DFT results

bare Si(100), with buckled dimers (p(2×2)), Cl atom (bonded to Si of the surface; one of 2 alike) of reacted GeCl4 (split into Cl2Ge (on Si) and 2 × Cl (on Si)), coverage 0.85 per nm² | PBEsol ΔSCF on r2SCAN+rVV10 geometries (remark: not checked against measurements; other products may be lower) | ΔE$_B$(Cl 2p3/2) relative to Ge-bonded Cl in GeCl$_4$ gas -2.39 eV